Formula  Symmetry  measured  Method  Remark  Formation enthalpy [eV per atom]
Nb3VP4  P3m1  -  WC  -  -0.84
RuTi2W2  I4/mmm  -  mBEEF  -  -0.42
Bi2In2Sn  C2/m  -  DFT-HSE06  doubtful  0.06
Al3NiPtRh  P3m1  -  MACE-MPA-0 (machine-learned potential)  -  -0.89
AsAuPt6  Fm-3m  -  WC  doubtful: it includes the strain energy of another functional's geometry  0.02
LuIr2Al3  P6/mmm  -  DFT-r2SCAN  -  -0.89
Ca8LiPd3  P422  -  DFT-HSE06  -  -0.42
Al4AsGa2N5  Cm  -  LAK  doubtful: it includes the strain energy of another functional's geometry  -0.93
Cr3Rb3S5Se  Cm  -  DFT-PBEsol  -  -0.89
AgLaSb  P-6m2  -  BEEF-vdW  -  -0.69
F3Li3MoO3  R3  -  DFT (LDA)  doubtful: it includes the strain energy of another functional's geometry  -2.79
Mo3WC4  Cm  -  RPA@r²SCAN  doubtful: it includes the strain energy of another functional's geometry  0.29
AgCu2PTe4  I-42m  -  DFT-HSE06  -  -0.11
BaCuZn2  R-3m  -  DFT-HSE06  -  -0.15
HgO3Ti  R-3  -  DFT-PBEsol  -  -1.97
HfN4Ti2Zr  P3m1  -  DFT-r2SCAN  -  -1.80
Cl2FeO2Sr2  I4/mmm  -  DFT-PBEsol  -  -2.22
AgCuHgPbSe4  I-4  -  optB86b-vdW  doubtful: it includes the strain energy of another functional's geometry  -0.13
GaInPSb  R3m  -  SevenNet-0 (machine-learned potential)  -  -0.15
AsGaIn5N5  P3m1  -  DFT-PBEsol  -  0.04
LiNa2S4Ta  P-42m  -  PET-OMat-S (machine-learned potential)  -  -1.16
RbZnP  P63/mmc  -  RPA@r²SCAN  -  -0.55
Rh2Sn3Si  Fmm2  -  TPSS  doubtful: it includes the strain energy of another functional's geometry  -0.39
AgHfSn2  P4/mmm  -  DFT-HSE06  doubtful: it includes the strain energy of another functional's geometry  -0.10
Hf2N2Nb  R3m  -  PET-MAD-S 1.6 (machine-learned potential)  -  -1.31
AgCdCuSiTe4  I-4  -  r²SCAN+rVV10  -  -0.19
Mg3ZnSe3Te  Cm  -  DFT-r2SCAN  -  -1.19
AgGa2BiSe2  I-4m2  -  PBEsol+D3  doubtful: it includes the strain energy of another functional's geometry  -0.18
KNO2  Cm  formation enthalpy = -370.2 kJ/mol (monoclinic, 298 K)  DFT-PBEsol  -  -1.02
AsK3Na6P2  Immm  -  DFT-PBEsol  -  -0.31
ordered NiSe0.25Te0.75  R3m  -  DFT (LDA)  doubtful: it includes the strain energy of another functional's geometry  -0.09
Al2N5Sb3  I-4m2  -  DFT-HSE06  -  0.01